Computed values

the reaction MoCp2Cl2* + B* → MoCp2Cl* + BCl* on Mo(110) was studied in rev-vdW-DF2 (remark: this method missed its lab check; the barrier may be far too high, as the path may not begin at the reactant's lowest pose), where its reaction barrier referenced to the separately adsorbed reactants equals 1.60 eV.